First-principles data

Compound & Symmetry & Theory & Result \\
\hline
4H-BaCrO3 & P63/mmc & r2SCAN+U & ΔH$_f$ -2.60 eV atom⁻¹ \\
Y3Mg9Pd2 & Immm & DFT (r2SCAN) & ΔH$_f$ -0.24 eV atom⁻¹ \\
orthorhombic Ca$_5$MgGa$_6$ & Immm & DFT (r2SCAN) & L* value 84; colour parameter a* 5; b* 5; chroma in the CIE L*a*b* colour space 7 \\
FeAs4 & C2221 & DFT (r2SCAN) & shear elastic modulus 86.9 GPa; tensile modulus 207 GPa; negative ratio of transverse to axial strain 0.19; mass per unit volume 6.73 g/cc; bulk modulus −V(∂P/∂V) 110 GPa; A$_U$ 0.38 \\